First-principles data

compound	space group	system	functional	remark	binding energy to the dislocation (positive if they attract, charge 0) [eV]
Si	No. 227	C dopant on the Si lattice site at the Shockley partial with 90° between its line and Burgers vector, Burgers vector 1/6⟨112⟩, line along ⟨110⟩, glide plane (111), core structure: glide set, with the double-period reconstruction, one defect per 15.4 Å of line	dielectric-dependent r2SCAN hybrid on r2SCAN geometries	the same calculation in r2SCAN missed its lab check	0.92